Relaxed structures from a DFT study of these cases:
- an O vacancy with added NH near the interface of nitrided SiO2 on the polar faces of 4H-SiC
- an O vacancy near the interface of nitrided SiO2 on the polar faces of 4H-SiC

They can include metastable forms and reference structures, such as a clean host or a free molecule. Learned potentials proposed many of the starting structures, and made any amorphous part.

A periodic cell (C83H4N14O61Si122, charge +1, net moment 1 μB), relaxed in r2SCAN:
284
Lattice="11.0972 0 0 -0.4268 11.089 0 -0.4669 -0.38 26.8402" pbc="T T T"
C 7.987 0.706 0.549
C 2.028 2.062 0.719
C 3.29 7.291 0.696
C 0.212 7.952 0.688
C 10.132 2.942 0.799
C 6.343 6.519 0.756
N 5.007 1.382 0.925
C 1.218 5.062 0.866
N 8.377 8.791 0.887
N 5.408 9.57 0.866
N 2.452 10.254 0.943
N 10.546 10.975 0.9
N 7.097 3.612 0.972
N 4.195 4.288 0.973
N 9.254 5.828 1.006
Si 9.732 1.139 1.31
Si 5.03 7.857 1.28
Si 1.997 8.555 1.33
Si 10.048 9.293 1.294
Si 7.106 10.011 1.254
Si 1.579 0.328 1.362
Si 6.682 1.907 1.352
Si 3.76 2.592 1.362
Si 0.766 3.336 1.427
Si 8.779 4.14 1.43
Si 5.844 4.78 1.435
Si 2.947 5.518 1.427
Si 8.052 7.08 1.402
Si 4.141 10.762 1.361
Si -0.155 6.254 1.467
C 9.686 1.138 3.215
C 6.712 1.862 3.244
C 4.996 7.778 3.198
C 1.995 8.502 3.229
C 10.128 9.244 3.211
C 7.131 10.034 3.186
C 4.145 10.738 3.25
C 1.58 0.383 3.252
C 3.715 2.596 3.26
C 0.748 3.338 3.295
C 8.834 4.093 3.299
C 5.858 4.833 3.303
C 2.885 5.568 3.295
C -0.117 6.292 3.318
C 7.983 7.062 3.278
Si 8.84 10.492 3.843
Si 6.279 0.145 3.875
Si 3.29 0.874 3.889
Si 0.302 1.609 3.883
Si 8.409 2.358 3.887
Si 5.429 3.094 3.897
Si 2.456 3.834 3.911
Si 10.55 4.566 3.92
Si 7.559 5.334 3.918
Si 4.586 6.068 3.902
Si 1.594 6.792 3.905
Si 9.693 7.544 3.902
Si 6.702 8.303 3.856
Si 3.713 9.011 3.86
Si 0.724 9.743 3.871
C 6.278 0.144 5.781
C 3.293 0.879 5.788
C 0.303 1.613 5.779
C 8.415 2.357 5.783
C 5.435 3.099 5.789
C 2.451 3.84 5.798
C 10.552 4.575 5.802
C 7.56 5.331 5.801
C 4.583 6.07 5.792
C 1.591 6.797 5.798
C 9.691 7.543 5.792
C 6.697 8.289 5.768
C 3.714 9.01 5.772
C 0.73 9.742 5.773
C 8.839 10.486 5.754
Si 1.584 0.376 6.393
Si 9.692 1.116 6.388
Si 6.709 1.865 6.409
Si 3.73 2.606 6.406
Si 0.739 3.341 6.402
Si 8.836 4.09 6.399
Si 5.854 4.831 6.413
Si 2.879 5.57 6.409
Si -0.124 6.311 6.403
Si 7.981 7.057 6.409
Si 4.997 7.791 6.41
Si 2.011 8.52 6.415
Si 10.12 9.265 6.404
Si 7.131 10.005 6.399
Si 4.144 10.735 6.406
C 1.587 0.373 8.281
C 9.693 1.113 8.274
C 6.708 1.87 8.305
C 3.735 2.611 8.29
C 0.74 3.344 8.29
C 8.831 4.097 8.277
C 5.85 4.83 8.307
C 2.881 5.571 8.294
C -0.128 6.318 8.285
C 7.983 7.055 8.307
C 4.996 7.787 8.309
C 2.01 8.52 8.32
C 10.122 9.27 8.306
C 7.13 10.003 8.301
C 4.142 10.735 8.311
Si -0.114 -0.096 8.929
Si 7.989 0.638 8.927
Si 5 1.374 8.933
Si 2.038 2.087 8.884
Si 10.097 2.846 8.859
Si 7.132 3.601 8.924
Si 4.147 4.335 8.94
Si 1.167 5.103 8.883
Si 9.27 5.817 8.918
Si 6.275 6.556 8.935
Si 3.292 7.289 8.949
Si 0.296 8.032 8.942
Si 8.415 8.782 8.932
Si 5.423 9.504 8.941
Si 2.434 10.244 8.949
C 10.09 2.847 10.716
C -0.107 -0.085 10.846
C 7.991 0.645 10.834
C 4.994 1.376 10.837
C 2.048 2.078 10.753
C 7.138 3.608 10.824
C 1.168 5.114 10.753
C 9.274 5.817 10.824
C 6.277 6.555 10.839
C 8.418 8.791 10.834
C 5.418 9.495 10.85
C 4.149 4.337 10.856
C 3.283 7.281 10.865
C 0.286 8.031 10.86
C 2.427 10.239 10.871
Si 0.736 3.342 11.149
Si 9.709 1.158 11.432
Si 6.702 1.884 11.435
Si 8.864 4.081 11.411
Si 7.992 7.06 11.426
Si 1.594 0.405 11.501
Si 3.708 2.61 11.461
Si 5.866 4.832 11.469
Si 2.85 5.551 11.48
Si -0.118 6.29 11.467
Si 4.99 7.762 11.489
Si 1.991 8.507 11.486
Si 10.122 9.292 11.471
Si 7.124 10.011 11.453
Si 4.145 10.737 11.463
C 0.742 3.332 12.882
C 6.681 1.896 13.31
C 8.901 4.072 13.326
C 8.001 7.069 13.303
C 7.117 10.021 13.348
C 9.735 1.178 13.351
C 3.69 2.624 13.383
C 5.905 4.84 13.394
C 2.83 5.514 13.429
C -0.124 6.266 13.44
C 4.973 7.732 13.422
C 1.975 8.496 13.384
C 10.119 9.32 13.392
C 4.143 10.724 13.361
C 1.596 0.426 13.511
Si -0.384 4.4 13.849
Si 0.361 1.844 13.908
Si 8.403 2.384 13.918
Si 2.222 3.753 13.89
Si 7.659 5.339 13.898
Si 9.681 7.591 13.938
Si 3.695 8.996 13.936
Si 6.264 0.172 13.951
Si 3.341 0.898 14.017
Si 5.428 3.136 13.993
Si 6.7 8.276 13.969
Si 8.81 10.559 13.954
Si 4.557 5.971 14.058
Si 1.574 6.741 14.066
Si 0.723 9.752 14.075
C 0.729 3.32 15.206
O 7.96 5.446 15.537
H 6.725 8.257 15.454
O 3.648 0.982 15.643
N 8.499 2.236 15.638
O 3.506 8.951 15.571
O 8.584 10.716 15.601
N 6.313 0.409 15.698
O 4.548 5.674 15.702
N 9.517 7.778 15.67
N 5.413 3.103 15.761
N 0.743 9.418 15.834
N 1.638 6.793 15.865
Si 7.936 0.715 16.233
Si 5.073 1.462 16.306
H 0.769 3.248 16.302
Si 2.152 8.452 16.293
Si 8.865 6.42 16.424
H 10.312 4.479 16.566
Si 5.01 4.489 16.739
Si -0.615 8.787 16.714
O 10.319 5.434 16.774
Si 0.714 6.295 17.221
O 6.122 5.171 17.719
O -0.042 7.625 17.724
O 7.884 0.753 17.813
O 3.909 3.919 17.828
O 8.168 6.82 17.775
O 2.546 8.362 17.836
O 4.912 1.514 17.92
O 9.793 9.689 17.853
O 1.173 5.631 18.627
Si 6.829 6.345 18.569
O 5.896 7.652 18.746
Si 3.986 2.576 18.759
O 0.229 0.678 18.878
O 2.498 1.974 18.948
Si 7.592 0.327 19.33
O 2.021 10.406 19.316
Si 9.995 10.465 19.26
Si 2.424 8.844 19.369
O 5.971 10.315 19.393
Si 1.698 0.737 19.575
Si 5.482 8.815 19.806
O 8.54 10.758 19.824
O 7.434 5.788 19.943
O 3.887 8.763 20.027
O 10.131 6.165 20.105
Si 0.665 6.351 20.063
O 1.379 7.822 20.087
O 7.414 1.702 20.152
O 4.604 2.792 20.224
O -0.37 9.803 20.581
Si 8.794 5.491 20.776
O 8.914 3.866 20.876
O 1.443 0.844 21.182
O 6.174 8.416 21.199
Si 7.902 2.683 21.359
O 1.189 5.634 21.41
Si 5.109 2.603 21.75
O 6.53 3.373 21.897
Si 0.213 10.668 21.853
O 5.426 1.062 22.161
O 8.571 6.136 22.225
O 7.58 10.403 22.179
O 8.631 1.816 22.516
Si 6.586 9.19 22.546
O 10.516 0.045 22.775
O 3.965 3.115 22.75
O 1.26 9.894 22.815
Si 8.958 0.308 23.018
Si 1.292 5.775 23.02
O 5.298 9.807 23.29
O 2.345 6.922 23.444
Si 7.727 6.596 23.51
O 7.333 8.149 23.48
Si 5.271 0.241 23.552
O 1.825 4.368 23.571
O 6.399 5.684 23.666
O -0.106 6.129 23.733
O 3.708 0.231 23.878
Si 3.181 3.652 24.05
Si 2.036 10.352 24.175
O 8.612 -0.004 24.583
O 4.594 7.305 24.679
O 6.136 0.881 24.782
O 4.203 4.666 24.784
Si 5.298 5.849 24.83
O 8.634 6.517 24.822
Si 2.999 7.519 24.79
O 2.585 9.054 24.938
O 1.498 0.12 25.137
O 2.65 2.52 25.073
Si 10.128 6.046 25.104
O -0.054 2.15 25.206
O 8.274 2.363 25.346
Si 7.598 0.867 25.521
O 9.993 4.462 25.46
Si 1.421 1.645 25.686
Si 9.738 2.906 25.821
O 2.535 6.696 26.118
O -0.284 7.146 26.119
O 6.133 5.863 26.206
H 0.797 4.686 26.616

A periodic cell (C83H4N14O61Si122, charge +2), relaxed in r2SCAN:
284
Lattice="11.0972 0 0 -0.4268 11.089 0 -0.4669 -0.38 26.8402" pbc="T T T"
C 7.995 0.704 0.546
C 2.035 2.062 0.718
C 3.295 7.291 0.693
C 0.219 7.95 0.685
C 10.139 2.942 0.799
C 6.351 6.519 0.757
N 5.013 1.383 0.929
C 1.224 5.061 0.871
N 8.383 8.79 0.892
N 5.413 9.572 0.871
N 2.457 10.255 0.947
N 10.552 10.975 0.904
N 7.104 3.613 0.978
N 4.201 4.289 0.981
N 9.26 5.827 1.013
Si 7.112 10.013 1.248
Si 9.737 1.14 1.305
Si 6.69 1.907 1.346
Si 5.035 7.857 1.272
Si 2.002 8.555 1.326
Si 10.055 9.292 1.29
Si 1.584 0.33 1.358
Si 3.764 2.593 1.359
Si 0.772 3.334 1.425
Si 8.787 4.139 1.427
Si 5.85 4.782 1.435
Si 2.952 5.519 1.425
Si 8.059 7.08 1.401
Si 4.146 10.764 1.356
Si -0.149 6.253 1.464
C 9.691 1.14 3.219
C 6.716 1.863 3.247
C 5 7.778 3.199
C 1.998 8.503 3.233
C 10.133 9.245 3.216
C 7.136 10.035 3.187
C 1.584 0.386 3.257
C 3.717 2.598 3.265
C 0.752 3.339 3.301
C 8.84 4.093 3.304
C 5.862 4.833 3.31
C 2.888 5.569 3.301
C -0.112 6.292 3.323
C 7.988 7.061 3.283
C 4.147 10.741 3.251
Si 6.706 8.303 3.848
Si 8.844 10.495 3.84
Si 6.282 0.146 3.869
Si 3.292 0.877 3.887
Si 0.306 1.611 3.884
Si 8.414 2.359 3.885
Si 5.428 3.095 3.895
Si 2.459 3.835 3.912
Si 10.554 4.566 3.92
Si 7.565 5.332 3.917
Si 4.587 6.069 3.9
Si 1.598 6.793 3.904
Si 9.699 7.543 3.901
Si 3.717 9.013 3.853
Si 0.729 9.748 3.869
C 6.278 0.145 5.779
C 3.293 0.884 5.794
C 0.305 1.618 5.79
C 8.416 2.359 5.79
C 5.428 3.1 5.797
C 2.449 3.842 5.811
C 10.556 4.575 5.814
C 7.565 5.327 5.81
C 4.579 6.07 5.801
C 1.593 6.801 5.806
C 9.697 7.542 5.799
C 6.699 8.289 5.765
C 3.716 9.014 5.771
C 0.733 9.752 5.781
C 8.841 10.492 5.76
Si 1.589 0.387 6.4
Si 9.695 1.124 6.393
Si 6.706 1.867 6.398
Si 3.723 2.606 6.414
Si 0.74 3.342 6.409
Si 8.842 4.086 6.404
Si 5.854 4.832 6.405
Si 2.874 5.572 6.414
Si -0.118 6.309 6.407
Si 7.983 7.058 6.399
Si 4.999 7.794 6.399
Si 2.014 8.528 6.407
Si 10.122 9.268 6.395
Si 7.131 10.005 6.386
Si 4.145 10.739 6.399
C 1.591 0.393 8.306
C 9.696 1.125 8.297
C 6.702 1.875 8.297
C 3.719 2.611 8.324
C 0.74 3.347 8.315
C 8.84 4.092 8.302
C 5.85 4.833 8.306
C 2.868 5.572 8.321
C -0.12 6.311 8.309
C 7.982 7.058 8.302
C 4.994 7.79 8.302
C 2.011 8.533 8.319
C 10.122 9.271 8.297
C 7.126 10.004 8.289
C 4.14 10.741 8.312
Si -0.109 -0.1 8.921
Si 7.978 0.638 8.905
Si 5.001 1.375 8.925
Si 2.013 2.107 8.932
Si 10.121 2.855 8.896
Si 7.129 3.601 8.91
Si 4.151 4.34 8.931
Si 1.158 5.08 8.919
Si 9.265 5.824 8.909
Si 6.272 6.562 8.922
Si 3.29 7.301 8.933
Si 0.299 8.04 8.924
Si 8.413 8.786 8.916
Si 5.419 9.508 8.928
Si 2.433 10.256 8.952
C -0.1 -0.095 10.824
C 7.971 0.642 10.795
C 5.004 1.375 10.84
C 10.12 2.855 10.802
C 7.13 3.61 10.816
C 1.154 5.08 10.847
C 9.267 5.827 10.819
C 6.271 6.564 10.829
C 0.291 8.045 10.84
C 8.412 8.797 10.819
C 5.405 9.5 10.838
C 2.015 2.109 10.871
C 4.152 4.345 10.852
C 3.28 7.303 10.852
C 2.423 10.259 10.884
Si 9.688 1.112 11.38
Si 6.716 1.885 11.434
Si 3.739 2.608 11.428
Si 0.721 3.34 11.384
Si 8.841 4.092 11.379
Si 2.869 5.584 11.433
Si -0.131 6.331 11.427
Si 7.979 7.075 11.417
Si 7.109 10.012 11.429
Si 1.572 0.392 11.542
Si 5.87 4.847 11.459
Si 4.99 7.774 11.483
Si 1.987 8.523 11.481
Si 10.115 9.292 11.453
Si 4.143 10.739 11.47
C 9.672 1.108 13.209
C 6.716 1.909 13.321
C 8.856 4.083 13.307
C 7.982 7.084 13.286
C 7.088 10.014 13.315
C 3.752 2.616 13.373
C 0.719 3.349 13.412
C 5.904 4.858 13.378
C 2.866 5.569 13.398
C -0.139 6.35 13.404
C 4.967 7.75 13.415
C 1.972 8.501 13.369
C 10.112 9.322 13.361
C 4.141 10.742 13.37
C 1.563 0.419 13.566
Si 2.459 3.833 13.643
Si 10.535 4.623 13.683
Si 8.452 2.334 13.9
Si 7.63 5.373 13.907
Si 9.635 7.639 13.949
Si 3.686 9.01 13.94
Si 8.777 10.516 13.907
Si 6.28 0.183 13.956
Si 5.493 3.157 14.008
Si 6.687 8.29 13.97
Si 3.334 0.89 14.051
Si 0.14 1.627 14.058
Si 4.596 6.009 14.065
Si 1.577 6.775 14.078
Si 0.707 9.728 14.093
H 6.71 8.278 15.45
O 7.966 5.432 15.51
O 3.713 1.024 15.649
N 8.834 2.097 15.579
O 3.48 8.977 15.559
O 8.581 10.584 15.554
N 6.402 0.473 15.685
O 4.556 5.684 15.689
N 9.498 7.753 15.657
C 10.338 2.057 15.767
N 5.451 3.138 15.752
N 1.665 6.789 15.836
N 0.721 9.403 15.829
H 10.666 3.044 16.107
Si 8.049 0.683 16.215
Si 5.15 1.501 16.318
Si 2.138 8.442 16.304
Si 9.035 6.268 16.399
O 10.451 5.377 16.51
H 10.606 1.373 16.576
Si 10.454 8.75 16.712
Si 5.043 4.515 16.75
Si 0.647 6.22 17.154
O 6.155 5.193 17.706
O -0.001 7.611 17.689
O 8.007 0.746 17.791
O 3.938 3.917 17.813
O 8.345 6.636 17.772
O 2.576 8.392 17.821
O 4.998 1.547 17.924
O 9.763 9.646 17.86
Si 6.955 6.326 18.543
O 1.158 5.609 18.578
O 6.098 7.693 18.663
O 0.357 0.572 18.801
Si 4.04 2.586 18.77
O 2.574 1.935 18.942
Si 7.68 0.348 19.322
Si 10.059 10.427 19.252
Si 2.518 8.807 19.375
O 6.072 10.322 19.363
O 2.162 10.382 19.41
Si 1.784 0.692 19.579
Si 5.607 8.803 19.749
O 9.07 -0.256 19.847
O 4.013 8.679 19.947
O 7.467 5.775 19.954
Si 0.707 6.329 20.029
O 7.462 1.728 20.124
O 10.169 6.183 20.115
O 1.464 7.784 20.07
O 4.649 2.829 20.227
O -0.312 9.761 20.569
Si 8.838 5.496 20.781
O 8.968 3.871 20.886
O 1.443 0.839 21.165
O 6.272 8.402 21.154
Si 7.954 2.688 21.354
O 1.224 5.615 21.388
Si 5.154 2.613 21.755
Si 0.246 10.646 21.843
O 6.581 3.367 21.904
O 5.45 1.062 22.139
O 8.598 6.138 22.23
O 7.605 10.404 22.172
O 8.678 1.807 22.502
Si 6.619 9.181 22.517
O 10.547 0.009 22.766
O 4.013 3.116 22.762
O 1.301 9.888 22.806
Si 8.994 0.298 23.009
Si 1.319 5.765 22.999
O 5.305 9.789 23.225
O 2.368 6.913 23.438
Si 5.295 0.223 23.52
Si 7.747 6.598 23.507
O 7.343 8.149 23.481
O 1.855 4.359 23.557
O 6.419 5.684 23.671
O -0.076 6.116 23.727
O 3.738 0.224 23.873
Si 3.208 3.651 24.049
Si 2.064 10.348 24.17
O 8.653 -0.004 24.58
O 4.609 7.304 24.698
O 6.165 0.847 24.758
O 4.221 4.667 24.797
Si 5.317 5.849 24.832
O 8.657 6.523 24.819
Si 3.012 7.513 24.787
O 2.6 9.049 24.943
O 1.524 0.12 25.131
O 2.669 2.522 25.077
Si 10.15 6.044 25.091
O -0.041 2.147 25.207
O 8.284 2.361 25.345
Si 7.62 0.857 25.502
O 10.006 4.463 25.465
Si 1.437 1.645 25.677
Si 9.748 2.906 25.814
O 2.54 6.691 26.119
O -0.268 7.141 26.119
O 6.153 5.858 26.213
H 0.803 4.684 26.621

A periodic cell (C83H4N14O61Si122, charge +2), relaxed in r2SCAN:
284
Lattice="11.0972 0 0 -0.4268 11.089 0 -0.4669 -0.38 26.8402" pbc="T T T"
C 7.987 0.71 0.539
C 2.026 2.064 0.713
C 6.338 6.514 0.747
C 3.28 7.282 0.677
C 0.215 7.943 0.674
C 10.13 2.945 0.793
N 5.005 1.383 0.924
C 1.214 5.058 0.863
N 8.381 8.791 0.89
N 5.407 9.574 0.864
N 2.451 10.258 0.944
N 10.544 10.975 0.901
N 7.094 3.613 0.973
N 4.192 4.286 0.975
N 9.249 5.828 1.008
Si 7.107 10.02 1.238
Si 9.726 1.145 1.296
Si 6.683 1.907 1.341
Si 5.031 7.867 1.27
Si 1.995 8.57 1.329
Si 10.047 9.3 1.29
Si 1.577 0.335 1.351
Si 3.755 2.59 1.354
Si 0.763 3.332 1.421
Si 8.777 4.137 1.423
Si 5.84 4.776 1.432
Si 2.942 5.508 1.423
Si 8.053 7.082 1.399
Si 4.141 10.768 1.352
Si -0.159 6.245 1.461
C 1.581 0.381 3.249
C 9.689 1.136 3.209
C 6.713 1.859 3.239
C 4.993 7.772 3.187
C 1.996 8.495 3.223
C 10.131 9.238 3.212
C 7.133 10.03 3.177
C 4.144 10.737 3.245
C 3.713 2.593 3.258
C 0.747 3.335 3.294
C 8.834 4.09 3.296
C 5.856 4.829 3.304
C 2.881 5.563 3.294
C -0.118 6.287 3.316
C 7.98 7.057 3.279
Si 8.837 10.497 3.838
Si 6.278 0.145 3.866
Si 3.288 0.875 3.888
Si 0.301 1.61 3.883
Si 8.408 2.357 3.882
Si 5.424 3.09 3.895
Si 2.453 3.829 3.913
Si 10.548 4.561 3.921
Si 7.559 5.327 3.918
Si 4.58 6.063 3.9
Si 1.591 6.785 3.904
Si 9.693 7.538 3.903
Si 6.701 8.303 3.85
Si 3.714 9.013 3.856
Si 0.723 9.749 3.872
C 6.281 0.136 5.767
C 3.294 0.873 5.787
C 0.306 1.609 5.783
C 8.417 2.35 5.779
C 5.43 3.09 5.788
C 2.449 3.832 5.803
C 10.554 4.566 5.807
C 7.563 5.319 5.803
C 4.577 6.061 5.792
C 1.591 6.789 5.796
C 9.695 7.533 5.795
C 6.697 8.282 5.761
C 3.715 9.002 5.761
C 0.734 9.739 5.775
C 8.842 10.484 5.752
Si 1.59 0.376 6.404
Si 9.697 1.117 6.396
Si 6.711 1.854 6.399
Si 3.727 2.596 6.417
Si 0.742 3.334 6.417
Si 8.843 4.077 6.41
Si 5.853 4.822 6.408
Si 2.873 5.559 6.421
Si -0.116 6.296 6.416
Si 7.982 7.046 6.406
Si 4.997 7.78 6.407
Si 2.016 8.509 6.411
Si 10.122 9.258 6.401
Si 7.132 9.996 6.393
Si 4.149 10.723 6.397
C 1.594 0.376 8.3
C 9.7 1.118 8.288
C 6.71 1.856 8.284
C 3.725 2.599 8.309
C 0.741 3.337 8.308
C 8.839 4.08 8.294
C 5.846 4.823 8.293
C 2.867 5.556 8.313
C -0.119 6.3 8.303
C 7.981 7.049 8.296
C 4.994 7.775 8.299
C 2.014 8.509 8.307
C 10.124 9.263 8.295
C 7.133 9.997 8.289
C 4.148 10.721 8.29
Si -0.112 -0.106 8.928
Si 7.993 0.63 8.921
Si 5.007 1.354 8.915
Si 2.023 2.097 8.933
Si 10.125 2.847 8.911
Si 7.123 3.588 8.906
Si 4.15 4.329 8.942
Si 1.162 5.069 8.94
Si 9.268 5.813 8.918
Si 6.275 6.544 8.93
Si 3.292 7.275 8.95
Si 0.302 8.027 8.935
Si 8.417 8.772 8.927
Si 5.428 9.489 8.932
Si 2.445 10.228 8.937
C -0.1 -0.098 10.835
C 8 0.636 10.821
C 5.007 1.344 10.801
C 2.028 2.089 10.839
C 10.128 2.855 10.802
C 7.115 3.592 10.782
C 4.15 4.329 10.848
C 1.155 5.069 10.849
C 9.265 5.82 10.806
C 6.277 6.546 10.826
C 0.29 8.034 10.832
C 8.42 8.786 10.819
C 5.426 9.478 10.833
C 2.447 10.212 10.839
C 3.285 7.264 10.859
Si 9.709 1.142 11.433
Si 6.705 1.873 11.416
Si 3.754 2.586 11.425
Si 0.743 3.328 11.404
Si 8.815 4.087 11.377
Si 7.985 7.061 11.428
Si 7.126 10.001 11.448
Si 1.615 0.353 11.473
Si 5.866 4.827 11.463
Si 2.86 5.544 11.497
Si -0.136 6.317 11.464
Si 4.994 7.751 11.489
Si 1.992 8.487 11.479
Si 10.118 9.283 11.469
Si 4.156 10.713 11.451
C 8.78 4.092 13.222
C 9.742 1.146 13.348
C 6.697 1.877 13.278
C 3.779 2.571 13.297
C 0.671 3.393 13.302
C 7.984 7.087 13.292
C 7.112 10.015 13.332
C 4.154 10.695 13.341
C 1.647 0.332 13.405
C 5.888 4.845 13.382
C 2.844 5.511 13.449
C -0.162 6.344 13.372
C 4.973 7.728 13.409
C 1.976 8.453 13.361
C 10.112 9.331 13.375
Si 10.431 4.614 13.833
Si 6.269 0.164 13.949
Si 0.387 1.589 13.879
Si 8.397 2.406 13.928
Si 2.479 3.732 13.861
Si 7.62 5.37 13.912
Si 3.685 8.971 13.935
Si 3.366 0.866 13.987
Si 5.478 3.13 13.981
Si 9.652 7.627 13.961
Si 6.692 8.281 13.974
Si 8.788 10.535 13.966
Si 4.571 5.987 14.071
Si 1.538 6.725 14.103
Si 0.734 9.696 14.057
C 1.213 2.89 14.901
H 10.349 4.447 15.264
O 7.986 5.477 15.513
H 6.708 8.276 15.454
O 3.654 0.975 15.602
N 8.5 2.237 15.594
O 3.48 8.913 15.551
O 8.566 10.709 15.592
N 6.313 0.417 15.681
N 5.394 3.109 15.736
H 0.648 3.42 15.659
O 4.561 5.686 15.7
N 9.53 7.792 15.674
N 0.754 9.443 15.801
N 1.581 6.784 15.875
Si 7.948 0.758 16.219
Si 5.07 1.46 16.294
Si 2.131 8.428 16.322
Si 8.948 6.375 16.476
Si 5.024 4.502 16.745
Si -0.616 8.83 16.706
O 10.276 5.531 16.95
Si 0.583 6.311 17.261
O 6.13 5.177 17.718
O 8.093 6.919 17.7
O 0.074 7.784 17.747
O 7.874 0.783 17.797
O 3.914 3.922 17.809
O 2.626 8.398 17.837
O 9.766 9.757 17.814
O 4.898 1.519 17.9
Si 6.826 6.388 18.542
O 1.195 5.709 18.646
Si 3.984 2.587 18.752
O 5.844 7.656 18.754
O 0.227 0.711 18.873
O 2.498 1.999 18.945
Si 9.99 10.497 19.238
Si 7.593 0.356 19.317
O 2.014 10.431 19.284
Si 2.44 8.874 19.367
O 5.982 10.336 19.384
Si 1.697 0.758 19.563
Si 5.477 8.84 19.804
O 8.543 10.798 19.818
O 7.463 5.839 19.909
O 7.411 1.731 20.142
O 10.154 6.231 20.132
Si 0.692 6.398 20.068
O 1.412 7.868 20.123
O 3.889 8.831 20.063
O 4.613 2.804 20.212
O -0.378 9.822 20.558
Si 8.811 5.533 20.752
O 8.918 3.905 20.864
O 1.455 0.85 21.176
O 6.189 8.435 21.19
Si 7.912 2.718 21.339
O 1.212 5.654 21.41
Si 5.119 2.621 21.737
Si 0.213 10.677 21.83
O 6.536 3.393 21.893
O 5.424 1.078 22.157
O 8.568 6.154 22.218
O 7.575 10.433 22.174
O 8.641 1.848 22.501
Si 6.591 9.212 22.533
O 3.978 3.135 22.748
O 10.523 0.061 22.763
O 1.25 9.899 22.81
Si 8.966 0.339 22.994
Si 1.309 5.786 23.009
O 5.3 9.818 23.288
O 2.372 6.922 23.448
Si 5.267 0.25 23.538
Si 7.73 6.624 23.493
O 7.336 8.176 23.482
O 1.829 4.38 23.582
O 6.399 5.714 23.668
O -0.084 6.151 23.736
O 3.706 0.234 23.879
Si 3.189 3.663 24.043
Si 2.028 10.359 24.159
O 8.626 0.03 24.57
O 4.597 7.32 24.746
O 6.129 0.892 24.78
O 4.204 4.681 24.795
Si 5.303 5.858 24.83
O 8.639 6.539 24.814
Si 3.001 7.537 24.787
O 2.568 9.063 24.947
O 1.498 0.128 25.138
O 2.659 2.533 25.077
Si 10.129 6.057 25.081
O -0.052 2.167 25.205
O 8.264 2.389 25.351
Si 7.596 0.884 25.494
O 9.995 4.481 25.469
Si 1.425 1.656 25.669
Si 9.736 2.92 25.808
O 2.516 6.704 26.124
O -0.282 7.163 26.119
O 6.144 5.854 26.213
H 0.792 4.679 26.613
